Simulation summary

According to ωB97X-D3(BJ), gaseous SeH(NEt2)⁻ (doublet, in loosely held pieces, anion of: (diethylamido)hydridoselenium) has a Hirshfeld charge on the Se atom of -0.76 e and a Hirshfeld spin population on the Se atom of 0.02.